First-principles data

Crystal  Space group  observed  Functional  Remark  Formation energy [eV per atom]
Mg2Cd2ZnTe5  R3m  -  MACE-MPA-0 (machine-learned potential)  -  -0.5
ordered InP0.5As0.5  Pm  -  r2SCAN  -  -0.4
Be2CdSe3  Cc  -  PET-OMAD-S+D3(BJ) (machine-learned potential)  -  -0.6
Mg2MnN3  P-1  -  BEEF-vdW  doubtful: it includes the strain energy of another functional's geometry  -0.5
ZnSiP2  Pna21  ZnSiP2 (I-42d): formation enthalpy -123.9 kJ/mol  r2SCAN  -  -0.4
NaHg2LaP2  P-3m1  -  PET-OMAD-S (machine-learned potential)  doubtful: it relaxed to a cell whose proportions differ from the given one's by over 8%  -0.4
Hf3W2C2N3  R3m  -  r2SCAN  doubtful: it includes the strain energy of another functional's geometry  -1.0
ordered Sc0.625Ga0.375N  Cmm2  -  r2SCAN  -  -1.4
Mg3HgS2Se2  R3m  -  LDA  doubtful: it includes the strain energy of another functional's geometry  -1.1
IrSb2  Fm-3m  -  HSE06  doubtful: it includes the strain energy of another functional's geometry  -0.3
SrCaAl2O5  Cm  -  PBEsol+D3  doubtful: it includes the strain energy of another functional's geometry  -3.2
C14H12N2Se4  P-1  -  LDA  doubtful: it includes the strain energy of another functional's geometry  0.1
CuYS2  P-4m2  -  LDA  -  -1.3
BaSrGa2H10  Imm2  -  SevenNet-l3i5 (machine-learned potential)  -  -0.2
HfTa6Nb2  P-3m1  -  PET-OMat-S (machine-learned potential)  -  0.0
TaP  P-6m2  -  r2SCAN  -  -1.0